Calculated properties

crystal & space group & method & result \\
\hline
bismuth iron sulfide Bi$_4$FeS$_7$ & C2/m & HSE06 & hole effective mass along the heaviest direction 1.6 m₀; hole density-of-states effective mass 2.3 m₀; N$_V$ (300 K) 8.6e+19 per cm³ \\
intermetallic Ba$_6$PdPt$_2$ & P-31m & r2SCAN+rVV10 & mean Bader charge on barium atoms 0.84 e; mean Bader charge on palladium atoms -1.57 e; mean Bader charge on platinum atoms -1.74 e \\